Simulation summary

AsBe$_{2}$P$_{3}$Si$_{2}$ [C2]; GLLB-SC; hole effective mass (harmonic mean over directions) 0.301 mₑ
CuMg$_{2}$Zr [I4/mmm]; HSE (remark: doubtful: it includes the strain energy of another functional's geometry); formation energy from the elements -0.08 eV per atom